* Fe2Pd8Te (C2/m): r2SCAN mean Bader basin volume V_Bader of Fe 10.6 Å3, mean Bader basin volume V_Bader of Pd 16.0 Å3, mean Bader basin volume V_Bader of Te 19.0 Å3
* Sc4Mn2Cu3C3 (C2/c): r2SCAN mean Bader basin volume V_Bader of Sc 10.5 Å3, mean Bader basin volume V_Bader of Mn 11.2 Å3, mean Bader basin volume V_Bader of Cu 20.5 Å3, mean Bader basin volume V_Bader of C 14.0 Å3